PBEsol run on Cu1 Se1 Te1 (space group P2_13, #198), phosphorus replacing selenium (P_Se), x_P = 12.5% finished: near-Fermi-level density of states (DOS, window half-width ≈ 0.4 eV) = 0.607 states/eV per atom
HSE06 run on Ag1 Pd9 Sn2 (space group P4/mmm, #123), cobalt replacing palladium (Co_Pd) (site 2 of 4), 1 out of 18 finished: near-Fermi-level density of states (DOS, window half-width ≈ 0.4 eV) = 0.441 states/eV per atom, spin polarization ratio near the Fermi energy = -1.80 %, cell spin magnetic moment = 2.069 Bohr magnetons, largest local spin magnetic moment μ_spin = 2.038 Bohr magnetons
r2SCAN run on Cu3 Ga1 Mg2 (space group P6_3/mmc, #194) (remark: doubtful) finished: near-Fermi-level density of states (DOS, window half-width ≈ 0.4 eV) = 0.243 states/eV per atom
r2SCAN run on RhNi3Al4 (space group P4/mmm) finished: near-Fermi-level density of states (DOS, window half-width ≈ 0.4 eV) = 0.403 states/eV per atom